Computed values

compound & symmetry & system & method & result \\
\hline
CsNi2F6 & I41/amd & neutral F vacancy, 36-atom cell & HSE12s & cell spin magnetic moment 13 Bohr magnetons; largest local spin magnetic moment μ$_{spin}$ 1.730 Bohr magnetons \\
K$_2$SrZn$_2$S$_4$ & C2/m, no. 12 & (010) facet, 8.0 Å slab & r²SCAN+D3(BJ)-ATM & IP 4.20 eV \\